Calculated properties

| formula | symmetry | method | magnetization M [Bohr magnetons per atom] |
|---|---|---|---|
| tetragonal Sr8H8I5Br3 | P4mm | r2SCAN+rVV10 | 0.0 |
| monoclinic Rb2Pb2Si4O11 | C2 | r2SCAN | 0.0 |
| rhombohedral PbInS2 | R-3m | r2SCAN | 0.0 |
| orthorhombic Ca3BN4 | Pmmm | PBEsol | 0.0 |
| BaPbLaF7 | Imm2 | r2SCAN | 0.0 |
| orthorhombic cesium tetrabromomercurate | Pnma | r2SCAN+rVV10 | 0.0 |
| orthorhombic BaY2ZnO5 | Pnma | r2SCAN | 0.0 |
| cubic Nb2PtAl | Fm-3m | r2SCAN | 0.3 |